Simulation summary

We ran r²SCAN+rVV10 on the band of the Si-O stretch of OH bonded to Hf and Si (mixed with the motion of the slab's own bonds; one mode per cell) at the reacting site before the step O-HfCl3* + N2H4 → O-HfCl2(NHNH2)* + HCl (earlier: HfCl4 binds at O-H and loses Cl as HCl) on α-cristobalite SiO2(101) with 4.9 single silanols per nm² (1.6 nm² cell) (remark: such values missed their lab check in r2SCAN+rVV10; less sure, as it couples to atoms that were held) and found that its band position (harmonic approximation) is 830 cm⁻¹ and its vibrational wavenumber in the harmonic approximation with hydrogen exchanged for deuterium is 809 cm⁻¹. We ran DFT-PBEsol on the band of the Si-H stretch of SiH bonded to Cl and two Si (one mode per cell) at the reacting site before the step Cl* + H* → HCl(g) (with both atoms from the first of two neighbouring top atoms that aren't dimerised (SiH-Cl and GeH-H); each site atom also has an outer H) on Si(001)-(2×1):H surface (termination intact outside the sites involved) (slab model with a cell area of 2.4 nm²) and found that its band position (harmonic approximation) is 2056 cm⁻¹.